Simulation summary

HSE06 run on AgO (P21/c) finished: lattice contribution to the thermal conductivity at 300 K, maximum over all directions (Boltzmann transport, HSE06) = 12.42 W/(m K), κ_L enhancement of the isotopically pure crystal over natural abundance at 300 K in HSE06 = 0.9 %